Simulation summary

Compound	Space group	System	Theory	Ionization potential [eV]
CaBa₃Si₂	Ibam	(110) surface, a half layer of Ba termination above Ba, from the bulk band edges	r²SCAN	1.94